First-principles data

HfAgSi [P-6m2, #187] / DFT (r2SCAN) / ΔEf: -0.2 eV/atom